When Bi₂TeS₂ [Pnma, #62] is calculated with HSE06, the calculated E_g^dir is 1.80 eV. When InS [Fm-3m] is calculated with r2SCAN+rVV10, the a-axis plasma energy ħω_p is 6.46 eV, the b-axis plasma frequency is 6.46 eV, the ω_p,c is 6.46 eV and the plasma frequency maximized over polarization directions is 6.46 eV. When SrAg2Bi2 [P4/nmm] is calculated with r²SCAN, the formation energy per atom is -0.38 eV per atom. We ran r²SCAN on Pr₂SeS₂ [Pnma, #62] (temperature: 300) and found that its c-axis κ_lat at 300 K from first-principles Boltzmann transport (r²SCAN) is 2.39 W/m·K. We ran Boltzmann equation in PET-OMat, on a structure that the potential relaxed and DFT didn't on Gd₃ScO₆ [Ia3̄, #206] (temperature: 300) (remark: without scattering by spins) and found that its direction-averaged lattice thermal conductivity at 300 K from the phonon BTE with a machine-learning interatomic potential is 5.11 W/m·K, its lattice thermal conductivity (LTC) along the highest-LTC direction, MLFF-based BTE, 300 K is 5.11 W/m·K, its phonon thermal conductivity κ_ph in the direction where it is lowest, from the Boltzmann equation with an ML potential at 300 K is 5.11 W/m·K, its κ_ph anisotropy ratio (max/min, 300 K, MLFF + BTE) is 1.00, its average isotopically pure lattice thermal conductivity at 300 K (BTE, machine-learning potential) is 5.13 W/m·K and its κ_lat (a axis, 300 K, MLIP-BTE) is 5.11 W/m·K. When Sr3Rh4Si4 [I-43m] is calculated with phonons alone in r2SCAN, at 300 K, the r2SCAN electron mean free path at 300 K, including any spin-orbit correction is 4.7 nm and the resistivity due to electron-phonon scattering at 300 K is 81.54 μΩ cm. When HgSnS₃ [P2₁/m, #11] is calculated with r²SCAN, the shear modulus G is 17 GPa and the Young modulus is 44 GPa. In the lab, GeO2 (P42/mnm) shows a band gap of 4.68 eV (rutile). We ran HSE06 on rutile GeO2 [P42/mnm] and found that its calculated E_g^dir is 3.82 eV. When UIr₃ [Pm3̄m, #221] is calculated with r2SCAN, with independent particles, the imaginary refractive index k of the film at 193 nm is 3.37 and the film refractive index at 193 nm is 1.53. When a (311̄)-oriented surface of Hf₂Se₃ [Cc, #9] is calculated with r2SCAN+rVV10, the specific surface energy is 0.92 J m⁻². When a (111)-oriented surface of CrB-type manganese monoboride is calculated with r²SCAN, the work function Φ is 4.84 eV. Measurements on FeP4 (P21/c) find a density of 4.133 g/cm³ (monoclinic). We ran r²SCAN on α-iron tetraphosphide [P2₁/c, #14] and found that its D_calc is 4.16 g/cm3, its energy above the convex hull of competing phases is 6 meV per atom and its E_coh per atom is 3.99 eV per atom.